DFT results

orthorhombic ordered Si0.5Sn0.25Ge0.25 [Pmm2], Al_Si defect (next to 4 Sn), 1 in 12 by DFT-PBEsol → ΔE_sub 0.45 eV
Ga3SSe2, atomically thin sheet by PBE0@PBE → IP 6.80 eV
rhombohedral C4TaZr3 [R-3m], Zr_Ta (q = 0) defect, 32-atom cell, from the pure elements by PET-OMat-S (machine-learned potential) → formation energy E_f -0.41 eV
hexagonal MoRu [P-6m2], (11-20) slab, 5.5 Å film by SevenNet-l3i5 (machine-learned potential) → E_surf 2.55 J/m²
tetragonal LaRhSi3 [I4mm], (100) slab, 6.4 Å film by DFT-r2SCAN → work function Φ 3.88 eV
Bi2BrI5, sheet by HSE06@PBE (remark: doubtful) → IP 7.02 eV
rhombohedral ordered AlP0.5As0.5 [R3m], Bi_As defect, 1 in 13 by MACE-MPA-0+D3(BJ) (machine-learned potential) → ΔE_sub 1.78 eV
hexagonal CrMo3N4 [P-6m2], (11-20) slab, 4.2 Å film by DFT-r2SCAN (remark: doubtful) → E_surf 2.49 J/m²